dissociation of adsorbed cyclo[CH2CH2CH2CH2CH] into cyclo[CH2CH2CH2CHCH]* and H* on Al/Ru-terminated RuAl(110) was studied in harmonic transition-state theory on optB88-vdW//rev-vdW-DF2 (remark: the same calculation in rev-vdW-DF2 missed its lab check on barriers), where its log₁₀ of the forward rate constant kf (s⁻¹) at 200 °C equals 12.9, its log₁₀ of the forward rate constant kf (s⁻¹) at 300 °C equals 12.9, its log₁₀ of the forward rate constant kf (s⁻¹) at 400 °C equals 13.0 and its common logarithm of the rate constant of the back reaction in s⁻¹ per site, at 300 °C and unit coverages equals 8.0.

A tungsten substitutional in cubic diamond (C) (charge 0, spin 1, about Td symmetry, nucleus: C with 4 C at 1.52 to 1.54 Å, 5.07 Å from the atom with the most spin, mean of 12 alike) was studied in r2SCAN on HSE06 geometries, where its net unpaired spin inside the atomic Voronoi polyhedron equals 0.001 electrons.

Within LC-ωPBE-D3(BJ)/SMD//B3LYP-D4, the rupture of the Ge–N bond of GeF3-NHGe(OH)3 (a molecular model of the oxidised surface of germanium nitride) by the OH⁻ anion in water (3 further explicit waters, etchant at 1 mol/L, associative path) (remark: this method missed its lab check) is found to have a relative free energy ΔG of the Ge–N bond-breaking transition state TS5 at 25 °C (separated reactants taken as zero) of -92.5 kJ mol⁻¹ and a Gibbs energy ΔG of the post-reactive complex relative to the reactants at infinite separation (25 °C) of -111.6 kJ mol⁻¹.

A Ga atom (bonded to 4 O; 3.76 Å from the defect) at an O vacancy holding two H (charge 0; as two H on metals; the missing O was bonded to 4 Zn; nearest metals Zn at 1.6 Å, Zn at 1.8 Å, Zn at 2.3 Å, Zn at 2.6 Å and Zn at 3.4 Å) in a-GaZnO (Ga:Zn = 1:2) was studied in r2SCAN meta-GGA (remark: such values missed their lab check; a learned potential made the glass), where its C_Q(⁷¹Ga) equals 16.0 MHz and its electric-field-gradient (EFG) asymmetry η equals 0.45.